First-principles data

compound & space group & system & theory & remark & result \\
\hline
tetragonal Nb4N3 & - & silver incorporated on the niobium sublattice (5-fold site), 1 in 20 & PET-MAD-S 1.6 (machine-learned potential) & - & substitution energy 2.9 eV \\
LuCuIn & P-62m & (10-10) surface, 18.9 Å film & PBEsol & - & surface energy 1.6 J/m² \\
Co2VGe2 & I4/mmm & - & PBEsol & - & net magnetic moment 0.1 μB per atom \\
YHf2Rh3 & P4/mmm & - & r2SCAN+SOC & - & density of states within about 0.2 eV of the Fermi level 0.738 states/eV per atom \\
rhombohedral CoCu2Al4 & R-3m & (11-20) surface, 6.9 Å film & EAM (force field) & - & surface energy 1.4 J/m² \\
tetragonal Ti4FePd3 & P4/mmm & (110) surface, 10.0 Å film & HSE06 & - & work function 4.0 eV \\
cubic V6RhPt & Pm-3 & - & r2SCAN+SOC & - & density of states within about 0.4 eV of the Fermi level 1.036 states/eV per atom \\
rhombohedral Ba2SrZn2Ga2 & R-3m & (11-20) surface, 4.5 Å film & PBEsol & - & work function 2.7 eV \\
cubic Cs2RuCl6 & Fm-3m & - & PBEsol & - & calculated widest gap near the Fermi level 1.294 eV; calculated gap between filled and empty levels 0.000 eV \\
monoclinic La6Ru2Zn & C2/m & (010) surface, 7.8 Å film & HSE06 & doubtful: it includes the strain energy of another functional's geometry & surface energy 0.7 J/m² \\
tetragonal HfZrTi3N5 & I4mm & neutral titanium on the hafnium site, 50-atom cell & r²SCAN & - & density of states within about 0.4 eV of the Fermi level 0.415 states/eV per atom \\
tetragonal Y5SbBi4 & I4/m & - & MACE-MPA-0 (machine-learned potential) & - & lowest optical phonon at the zone centre (negative if imaginary) 49.65 cm⁻¹ \\
rhombohedral Yb3Pd4 & R-3 & tantalum incorporated on the ytterbium sublattice, 1 in 12 & r2SCAN+rVV10 & - & density of states within about 0.4 eV of the Fermi level 6.137 states/eV per atom \\
orthorhombic IrAl2 & Cmcm & (001) surface, 23.1 Å film & BEEF-vdW & - & density of states within about 0.2 eV of the Fermi level 0.272 states/eV per atom \\
tetragonal Ba2Au3Sn4Ge & P-4m2 & neutral barium vacancy, 30-atom cell, from the pure elements & r²SCAN & - & formation energy 3.6 eV \\
hexagonal Ag2PdSn & P-6m2 & lithium incorporated on the palladium sublattice, 1 in 9 & r²SCAN & - & substitution energy -0.7 eV \\
tetragonal SrNiSnGe2 & I4mm & neutral tin vacancy, 25-atom cell & r²SCAN & - & density of states within about 0.4 eV of the Fermi level 0.377 states/eV per atom \\
Ba2SiSeS4 & Cm & - & LDA & doubtful: it includes the strain energy of another functional's geometry & energy of mixing from Ba2SiSe5 and Ba2SiS5 in the Cm structure 4.624 meV/atom \\
rhombohedral Ba2PdSe & R-3m & - & PBEsol & - & lattice constant a 4.555 Å; lattice constant c 22.66 Å \\
Cs2ZnSnTe2Se2 & C2 & - & LDA & - & calculated band gap 1.1 eV \\
triclinic Sn5TeSe5 & P-1 & arsenic incorporated on the selenium sublattice (site 1 of 3), 1 in 15 & HSE06 & - & substitution energy 0.9 eV \\
tetragonal Pt2AuZn3 & P4/mmm & - & PET-OMat-S (machine-learned potential) & - & formation energy -0.5 eV per atom \\
CoPt & P-3m1 & (10-10) surface, 4.6 Å film & PBEsol & doubtful: the cells may differ in a second way, such as a distortion that only some of them made, so their differences needn't come from the stated change & mean distance to the nearest neighbour 2.440 Å; distance between the film's outermost nuclei 2.403 Å; shortest distance between two atoms 2.364 Å \\
Zr3RuAl3Ge2 & P31m & In substituting for Ge, 1 in 6 & MS2 & - & density of states within about 0.4 eV of the Fermi level 0.518 states/eV per atom \\